Calculations on delafossite InCuO₂ with GW (G0W0 from r2SCAN) yield a QP weight at the VBM of 0.68 and a Z_CBM of 0.76.
With GW (G0W0 from r2SCAN), we obtain for ScGa7N8 (space group Cm) a QP weight at the VBM of 0.78, a Z_CBM of 0.82 and a calculated electronic band gap Eg with SOC included of 3.57 eV.
With GW (G0W0 from r2SCAN), we obtain for InCdAgS₃ (space group Cm) a QP weight at the VBM of 0.75 and a Z_CBM of 0.80.
Calculations on CdCu₂GeTe₂Se₂ (space group C2) with GW (G0W0 from HSE06) yield a QP weight at the VBM of 0.75 and a Z_CBM of 0.78.
Calculations on DyCuS2 (space group Pnma) with GW (G0W0 from r2SCAN) yield a QP weight at the VBM of 0.72 and a Z_CBM of 0.78.
With GW (G0W0 from r2SCAN), we obtain for InAgCs₂Cl₆ double perovskite (space group Fm3̄m) a QP weight at the VBM of 0.77 and a Z_CBM of 0.82.
With GW (G0W0 from r2SCAN), we obtain for TiZr₃Pb₄O₁₂ (space group P1) a QP weight at the VBM of 0.77, a Z_CBM of 0.75 and a calculated electronic band gap Eg with SOC included of 4.32 eV.
With GW (G0W0 from r2SCAN), we obtain for CuSi₂P₃ (space group Cc) a QP weight at the VBM of 0.75 and a Z_CBM of 0.78.
Calculations on Ag₂GeS₃ (space group Cc) with GW (G0W0 from r2SCAN) yield a QP weight at the VBM of 0.75 and a Z_CBM of 0.78.
With GW (G0W0 from r2SCAN), we obtain for Ti₇ZrBa₈O₂₄ (space group I4mm) a QP weight at the VBM of 0.73, a Z_CBM of 0.75 and a calculated electronic band gap Eg with SOC included of 3.60 eV.
With GW (G0W0 from r2SCAN), we obtain for Ti₈SrBa₇O₂₄ (space group I4mm) a QP weight at the VBM of 0.73, a Z_CBM of 0.75 and a calculated electronic band gap Eg with SOC included of 3.54 eV.
With GW (G0W0 from r2SCAN), we obtain for ordered Cd₀.₈₇₅Zn₀.₁₂₅Te (space group F4̄3m) a QP weight at the VBM of 0.77, a Z_CBM of 0.80 and a calculated electronic band gap Eg with SOC included of 1.54 eV.
With GW (G0W0 from r2SCAN), we obtain for GaInCu₂Te₂Se₂ (space group C2) a QP weight at the VBM of 0.69 and a Z_CBM of 0.74.
With GW (G0W0 from r2SCAN), we obtain for GaCu₂BSe₄ (space group I4̄) a QP weight at the VBM of 0.73 and a Z_CBM of 0.79.
With GW (G0W0 from r2SCAN), we obtain for SrO₂ (space group Pnma) a QP weight at the VBM of 0.78, a Z_CBM of 0.82 and a calculated electronic band gap Eg with SOC included of 5.61 eV.
With GW (G0W0 from r2SCAN), we obtain for Cu2S (space group P43212) a QP weight at the VBM of 0.72 and a Z_CBM of 0.75.